{"formula": "near-interface V_Ga at the Al2O3/In0.5Ga0.5As(001) interface, As-terminated", "case": "2.4 Å into the In0.5Ga0.5As from interface 1, the upper As-terminated (001) face of In0.5Ga0.5As against Al2O3, site bonded to 4 As", "xc": "HISS", "remark": "one site in one model; one charge is only metastable; includes a wider rearrangement of the stack; not converged with the cell's size; a lower state of another sort isn't counted; the same calculation in HSE06 missed its lab check", "E(0/-1) − EV, with EV of In0.5Ga0.5As [eV]": -0.45}